DFT results

According to HSE06, the fluorine–nitrogen complex (F$_{O}$–N$_{O}$) in monoclinic zirconia [P2$_1$/c] (charge -1, spin 1/2, on the O site with 4 Zr at a mean 2.21 Å and the O site with 3 Zr at a mean 2.09 Å, about C1 symmetry, nucleus: Zr with 7 O at 2.08 to 2.26 Å, 3.24 Å from the atom with the most spin) (remark: hardly checked against measurements for such a metal; the orbital term is left out, and may be large; the isotropic part lacks core polarization) has a Zr-91 spin-dipolar hyperfine constant A$_{dip}$ (A∥ = A$_{iso}$ + 2A_dip) of -7.09 MHz.